DFT results

[RPBE//rev-vdW-DF2] loss of one H atom from adsorbed HN(CH3)2 to the Al/Ru-terminated RuAl(110) surface, leaving N(CH3)2* and H*: transition-state energy relative to the adsorbed reactant = 1.12 eV, saddle-point energy with respect to the gaseous reactant = 0.66 eV
[r2SCAN+rVV10//rev-vdW-DF2] decomposition Mo((CH3)3CN)2(N(CH3)2)2(a) → Mo(CH3C(CH2)(CH3)N)((CH3)3CN)(N(CH3)2)2(a) + H(a) on pre-covered Mo(321), 5.4 CH3 nm⁻², 1.67 nm² of surface per periodic cell (remark: the same calculation in rev-vdW-DF2 missed its lab check on clean surfaces' barriers; the layer rearranges into a higher form than its reference, and a lower one may exist; an adsorbed state may be short-lived; the search may have missed a lower arrangement of the layer): transition-state energy relative to the adsorbed reactant = 0.55 eV